Computed values

* amorphous oxide with a metal composition of In:Ga:Zn = 4:2:3, O atom (bonded to 1 In and 2 Ga; 2.94 Å from the defect) at an O vacancy (charge 0; the missing O was bonded to 1 In, 1 Ga and 1 Zn; nearest metals In at 1.4 Å, Zn at 1.9 Å, Zn at 2.7 Å, Ga at 3.1 Å and In at 3.4 Å): DFT-r2SCAN (remark: such values missed their lab check; a learned potential made the glass) C_Q(¹⁷O) 4.73 MHz, η$_Q$ 0.27
* a-InZnO (In:Zn = 1:3), O atom (of a hydroxyl; neighbours Zn at 1.96 Å (which has 4 O), Zn at 2.10 Å (5 O), Zn at 2.13 Å (4 O); H at 0.981 Å; 0.98 Å from the defect) at interstitial H (charge +1; as a hydroxyl; nearest metals Zn at 2.5 Å, Zn at 2.5 Å, Zn at 2.6 Å, Zn at 2.6 Å and Zn at 2.6 Å): LAK on r²SCAN geometries (remark: such values missed their lab check; a learned potential made the glass; includes a lasting rearrangement of the glass) C_Q(¹⁷O) -6.21 MHz, η$_Q$ 0.32